First-principles data

InAsS4 (I-4) | r2SCAN+rVV10 and r2SCAN | single-crystal elastic constant C11: 37.1 GPa | single-crystal elastic constant C12: 7.6 GPa | single-crystal elastic constant C13: 23.2 GPa | single-crystal elastic constant C33: 35.4 GPa | single-crystal elastic constant C44: 21.2 GPa | single-crystal elastic constant C66: 12.2 GPa
SnAs2Te4 (R-3m) | r2SCAN and r2SCAN+rVV10 (remark: has imaginary modes) | electronic contribution to the dielectric constant: 60.7 | optical index n: 7.79 | linear birefringence: 1.616 | below-gap reflectance: 0.597 | electronic polarizability αe: 46.3 Å³ per formula unit | ωLO,max: 181 cm⁻¹
IrBiYO6 (P-31c) | r2SCAN (remark: has imaginary modes; may be too low, without LO-TO splitting) | largest phonon frequency in the Brillouin zone: 665 cm⁻¹
Ni2HfSi2 (I4/mmm) | r2SCAN | a-axis resistivity at room temperature: 15 μΩ-cm | ρc(300 K): 8.3 μΩ-cm
VAgAsO6 (C2/c) | r2SCAN | 1D u_rms(Ag) at 298 K: 0.081 angstrom | 1D u_rms(V) at 298 K: 0.084 angstrom | 1D u_rms(As) at 298 K: 0.073 angstrom | 1D u_rms(O) at 298 K: 0.084 angstrom
indium(III) selenide (Cc) | r2SCAN+rVV10 and r2SCAN (remark: signs depend on the cell's orientation) | e11: -0.23 C m⁻² | e12: 0.20 C m⁻² | e13: 0.01 C m⁻² | e15: -0.16 C m⁻² | e24: -0.03 C m⁻² | e26: 0.16 C m⁻²
Zr2BaLiF11 (I4/m), hole transport | r2SCAN + spin-orbit coupling (remark: The holes are so heavy that they may hop rather than move in bands, which the calculation assumes) | thermoelectric power (TEP) at room temperature with doping of 1e+18 per cubic centimetre: 730 μV K⁻¹ | thermoelectric power (TEP) at room temperature with doping of 1e+19 per cubic centimetre: 532 μV K⁻¹ | thermoelectric power (TEP) at room temperature with doping of 1e+20 per cubic centimetre: 333 μV K⁻¹ | thermoelectric power (TEP) at room temperature with doping of 1e+21 per cubic centimetre: 129 μV K⁻¹
ScBiO4 (Cmmm) | HSE06 + spin-orbit coupling | thermopower S (undoped, T = 900 K): -797 μV K⁻¹
Zn2SiS4 (I-42m), T = 600 K | r2SCAN | heat-carrier mean free path (median): 78 nm | median group speed of heat-conducting phonon modes: 2.9 km/s | median lifetime of heat-carrying phonons: 21 ps
In2SrBa2As4 (C2/m), n-type conduction | r2SCAN + spin-orbit coupling (remark: The undoped crystal's own electrons and holes change the coefficient by 10 μV/K or more up to 10¹⁸ per cm³ at 600 K and up to 10¹⁹ at 900 K, and the second set's often at heavier doping and lower temperature too. Those values hang on the gap, and on giving electrons and holes the same relaxation time. r2SCAN usually makes a gap too narrow. HSE06 gives these bands a gap of 0.73 eV) | thermoelectric power (TEP) at 600 K with doping of 1e+18 per cubic centimetre: -398 μV K⁻¹ | thermoelectric power (TEP) at 600 K with doping of 1e+19 per cubic centimetre: -350 μV K⁻¹ | thermoelectric power (TEP) at 600 K with doping of 1e+20 per cubic centimetre: -178 μV K⁻¹ | thermoelectric power (TEP) at 600 K with doping of 1e+21 per cubic centimetre: -30 μV K⁻¹
Cs2SiSe4 (C2/m), n-type conduction | r2SCAN + spin-orbit coupling | thermoelectric power (TEP) at room temperature with doping of 1e+18 per cubic centimetre: -605 μV K⁻¹ | thermoelectric power (TEP) at room temperature with doping of 1e+19 per cubic centimetre: -407 μV K⁻¹ | thermoelectric power (TEP) at room temperature with doping of 1e+20 per cubic centimetre: -212 μV K⁻¹ | thermoelectric power (TEP) at room temperature with doping of 1e+21 per cubic centimetre: -43 μV K⁻¹
europium(II) tetraborate (Pmn2_1), T = 600 K | r2SCAN | phonon thermal conductivity: 6.7 W/m-K | isotopically pure lattice thermal conductivity: 6.8 W/m-K | phonon thermal conductivity κph in grains of size 100 nm: 5.1 W/m-K | phonon thermal diffusivity Dph: 1.7 mm²/s | isochoric heat capacity per unit volume: 3.96 MJ/(m³ K) | anharmonic linewidth/frequency (heat-capacity-weighted, %): 1.8
Ga2MnMgO6 (R3) | r2SCAN+U | largest phonon frequency in the Brillouin zone: 716 cm⁻¹ | ωLO,max at Γ: 705 cm⁻¹ | arithmetic mean of the phonon frequencies: 406 cm⁻¹ | Debye temperature θD from the average phonon frequency: 779 K | width of the largest phonon bandgap: 20 cm⁻¹ | vibrational energy at 0 K: 75.5 meV atom⁻¹
PbNiSe2O6 (Cmc2_1), T = 300 K | r2SCAN+U | heat-carrier mean free path (median): 5.6 nm | median group speed of heat-conducting phonon modes: 1.7 km/s | median lifetime of heat-carrying phonons: 3.6 ps
YO(NO3) (Pcca), electrons | HSE06 + spin-orbit coupling (remark: The electrons are so heavy that they may hop rather than move in bands, which the calculation assumes) | largest ratio of power factor to scattering time at room temperature: 8.1 ×10¹⁰ W/(m K² s) | largest ratio of power factor to scattering time at 600 K: 10 ×10¹⁰ W/(m K² s) | largest ratio of power factor to scattering time at 900 K: 11 ×10¹⁰ W/(m K² s)
Ta2ZnN4 (Fd-3m) | r2SCAN (remark: has imaginary modes) | most negative phonon frequency: -149 cm⁻¹ | largest phonon frequency in the Brillouin zone: 758 cm⁻¹